Simulation summary

CuSi (Immm), at 5 GPa; PBEsol; cell volume per atom: 13.2 Å³/atom